Calculated properties

## gas-phase reaction CH4 → CH3 + H
PBE0-D3(BJ) results
d(C-H) to the leaving ligand in the reactant: 1.089 angstrom
Σ(Wiberg-Mayer bond orders) to the leaving ligand: 0.96
reciprocal of the compliance constant of the bond that breaks: 538 N/m
net Bader charge on the leaving group in the reactant: 0.00 e
electronic dissociation energy to unrelaxed fragments: 488 kJ/mol